{"formula": "ordered Hf₀.₅Zr₀.₅O₂", "sg": "Pc, no. 7", "case": "O self-interstitial, polar orthorhombic phase, Hf and Zr in alternate (001) planes, charge +1, spin 1/2, about C1 symmetry, nucleus: O with 1 O at 1.31 Å, 2 Zr at 2.15 to 2.22 Å and 1 Hf at 2.86 Å, part of the defect, 1.31 Å from the atom with the most spin", "xc": "r2SCAN on HSE06 geometries", "remark": "this charge is never the stable one; in a test radical the isotropic part was over 25% off the all-electron value", "isotropic ¹⁷O hyperfine coupling a [MHz]": -42.0, "axial ¹⁷O hyperfine coupling b (A∥ = a + 2b) [MHz]": -59.2}
{"formula": "F on O's site in amorphous In2O3", "case": "at an O site originally bonded to In at 2.09 Å, In at 2.10 Å, In at 2.17 Å, Fermi level at the conduction band minimum, against ½F2 and ½O2", "xc": "HISS", "remark": "a learned potential made the glass; not checked against measurements; one site in one model", "formation energy (charge +1) [eV]": -1.37, "formation energy (charge -1) [eV]": 0.47}
{"formula": "amorphous InGaZnO4", "case": "O atom (bonded to 1 In, 1 Ga and 1 Zn; 2.82 Å from the defect) at an O vacancy holding one H (charge -1; as H on metal; the missing O was bonded to 1 Ga and 2 Zn; nearest metals Ga at 1.7 Å, Zn at 1.9 Å, Zn at 2.1 Å, Ga at 3.2 Å and Ga at 3.6 Å)", "xc": "r2SCAN", "remark": "such values missed their lab check; a learned potential made the glass; it may ionize in a larger cell; metals trap two of the electrons, and in HSE06 such forms are almost never as stable as charge +1", "quadrupole coupling C_Q of ¹⁷O [MHz]": 5.15, "field-gradient asymmetry η": 0.21}
{"formula": "3C-SiC", "sg": "F-43m", "case": "Ni on C's site, neutral, 1e20 defects/cm³", "xc": "r2SCAN + T-matrix and Boltzmann transport", "remark": "this method missed its lab check", "mean phonon-defect scattering rate (2 THz) [ns⁻¹]": 6.7, "mean phonon-defect scattering rate (3 THz) [ns⁻¹]": 210, "mean phonon-defect scattering rate (4 THz) [ns⁻¹]": 380, "mean phonon-defect scattering rate (6 THz) [ns⁻¹]": 210, "mean phonon-defect scattering rate (8 THz) [ns⁻¹]": 170, "mean phonon-defect scattering rate (12 THz) [ns⁻¹]": 150}
{"formula": "α-cristobalite SiO₂(101) surface with a single-silanol density of 4.9 nm⁻²", "case": "reaction O-SiMe2(NMe2)* + NH2 → O-SiMe(NMe2)(CH2)* + NH3 (hydrogen abstraction by a radical; following O-H* + SiMe2(NMe2)2 → O-SiMe2(NMe2)* + HNMe2; the grafted Si is bonded to one O of the surface), surface supercell of 1.63 nm²", "xc": "transition-state theory on RPBE//r2SCAN+rVV10", "remark": "not checked against measurements; depends on whether the radical takes a hydrogen bond", "log10 of the rate of crossing the barrier in s⁻¹ (from the gas at 1 Torr, per free site, 100 °C)": 0.0, "log10 of the rate of crossing the barrier in s⁻¹ (from the gas at 1 Torr, per free site, 200 °C)": 0.7, "log10 of the rate of crossing the barrier in s⁻¹ (from the gas at 1 Torr, per free site, 300 °C)": 1.2, "log10 of the rate of crossing the barrier in s⁻¹ (from the gas at 1 Torr, per free site, 400 °C)": 1.6}
{"formula": "reaction Mo((CH3)3CN)2(N(CH3)2)2* → Mo(CH3C(CH2)(CH3)N)((CH3)3CN)(N(CH3)2)2* + H* on Mo(110) precovered with 4.6 NH per nm²", "case": "A = 1.75 nm²", "xc": "harmonic transition-state theory on RPBE//rev-vdW-DF2", "remark": "may be too fast, as any rise to the separated fragments isn't counted", "log10 of the reaction probability per collision from the gas (300 °C, if the layer doesn't block it)": -27.3}
{"formula": "wurtzite gallium nitride", "case": "interstitial Li atom, q = +1, defect density 1×10²⁰ cm⁻³, without phonon-carrier scattering", "xc": "PBEsol (partly with r2SCAN force constants) + T-matrix and Boltzmann transport", "remark": "the same calculation in r2SCAN missed its lab check on dopants that give free carriers; the defect's scattering is probably a little low", "lattice thermal conductivity at 300 K (perpendicular to c) [W/(m K)]": 153, "lattice thermal conductivity at 300 K (along c) [W/(m K)]": 150}
{"formula": "2H-tungsten diselenide", "case": "vanadium dopant on a W site", "xc": "HSE06", "remark": "this method missed its lab check", "highest stable charge [e]": 0.00, "lowest stable charge [e]": -1}
{"formula": "amorphous Ga-Zn oxide (Ga:Zn = 1:2)", "case": "Zn atom (bonded to 3 O and 1 H; to 4 O without the defect; 1.71 Å from the defect) at an O vacancy holding one H (charge +1; as H on metal; the missing O was bonded to 1 Ga and 3 Zn; nearest metals Ga at 1.8 Å, Zn at 1.9 Å, Zn at 2.4 Å, Zn at 3.0 Å and Zn at 3.2 Å)", "xc": "r2SCAN", "remark": "not checked against measurements; a learned potential made the glass; without the cell's charged background, about 0.2 eV higher per unit of positive charge; with the core hole its sign may differ", "initial-state Zn 1s binding-energy shift (relative to its element's mean in the defect-free film) [eV]": 0.60, "initial-state Zn 1s binding-energy shift (relative to the same atom without the defect) [eV]": 0.37}
{"formula": "AlN", "sg": "P63mc", "case": "wurtzite structure, in uniaxial strain normal to (10-10), lateral lattice held", "xc": "HSE06 on r2SCAN geometries", "remark": "not checked against measurements", "ideal strength in uniaxial strain (estimated at r2SCAN's peak strain) [GPa]": 47.0}
{"formula": "single Ti atom on freestanding graphene with a double vacancy", "xc": "r2SCAN+rVV10", "remark": "this method missed its lab check", "binding energy (at its deepest site, against the free atom, positive if bound) [eV]": 7.18, "energy relative to the free atom (at the transition state for passing through) [eV]": -5.93, "energy relative to bulk Ti (at its deepest site) [eV]": -2.31, "energy relative to bulk Ti (at the transition state for passing through) [eV]": -1.05, "energy relative to an adatom on the pristine sheet (at its deepest site) [eV]": -5.68, "energy relative to an adatom on the pristine sheet (at the transition state for passing through) [eV]": -4.43}
{"formula": "rutile magnesium fluoride", "case": "Ga dopant on a Mg site, chemical potentials referenced to the elemental phases", "xc": "HSE06", "remark": "not checked against measurements", "formation energy with Fermi level in mid gap [eV]": 3.23, "most stable charge with Fermi level in mid gap [e]": 1, "formation energy with Fermi level at valence band top (charge +1) [eV]": -1.50, "formation energy with Fermi level at valence band top (charge -1) [eV]": 12.62}